[HSE06 with spin–orbit coupling] CuAu-I ordered In₀.₅Ga₀.₅As: Seebeck coefficient α at 300 K without doping = -792 μV K⁻¹, Seebeck coefficient α at 600 K without doping = -401 μV K⁻¹, Seebeck coefficient α at 900 K without doping = -260 μV K⁻¹
[r²SCAN with spin–orbit coupling] Ca₂InN (space group No. 63) (remark: The undoped crystal's own electrons and holes change the coefficient by 10 μV/K or more up to 10²¹ per cm³ at 300 K, up to 10²¹ at 600 K and up to 10²¹ at 900 K, and the second set's often at heavier doping and lower temperature too. Those values hang on the overlap, and on giving electrons and holes the same relaxation time. r2SCAN can close a real gap. HSE06 gives these bands no gap): Sc (undoped, 300 K) = 14 μV K⁻¹, Sc (undoped, 600 K) = 13 μV K⁻¹, Sc (undoped, 900 K) = 10 μV K⁻¹
[HSE06 with spin–orbit coupling] Cu₂WTe₄ (space group No. 121): Sa (undoped, 600 K) = 577 μV K⁻¹, Sa (undoped, 900 K) = 411 μV K⁻¹, Sc (undoped, 600 K) = -106 μV K⁻¹, Sc (undoped, 900 K) = -130 μV K⁻¹
[r²SCAN with spin–orbit coupling] HgSnSe (space group No. 156) (remark: The undoped crystal's own electrons and holes change the coefficient by 10 μV/K or more up to 10²⁰ per cm³ at 300 K, up to 10²¹ at 600 K and up to 10²¹ at 900 K, and the second set's often at heavier doping and lower temperature too. Those values, of which some even have their sign reversed, hang on the overlap, and on giving electrons and holes the same relaxation time. r2SCAN can close a real gap. HSE06 gives these bands no gap): Sa (undoped, 300 K) = 2 μV K⁻¹, Sa (undoped, 600 K) = 3 μV K⁻¹, Sa (undoped, 900 K) = 1 μV K⁻¹, Sc (undoped, 300 K) = -37 μV K⁻¹, Sc (undoped, 600 K) = -68 μV K⁻¹, Sc (undoped, 900 K) = -86 μV K⁻¹